Simulation summary

Formula, System, Functional, Remark, Result
the reaction CH3CH2I* → CH3CHI* + H* on Ru(0001) precovered with 3.1 Me-amd per nm², "1.59 nm² cell, Me-amd: N,N'-dimethylacetamidinate", optB88-vdW//rev-vdW-DF2, not checked against measurements, Δ_rE for separately adsorbed species 1.49 eV
reaction 3/2 [RhCl3]2(g) + 7/2 Si2H6(g) → Rh3Si4(s) + 3 SiHCl3(g) + 9 H2(g), -, RPBE//rev-vdW-DF2, "this method missed its lab check, putting depositions too far uphill", electronic contribution to the reaction energy -16.45 eV; Gibbs free energy of reaction at 200 °C and 1 bar partial pressure of each gas -19.74 eV; Gibbs free energy of reaction at 300 °C and 1 bar partial pressure of each gas -20.34 eV; Gibbs free energy of reaction at 400 °C and 1 bar partial pressure of each gas -20.96 eV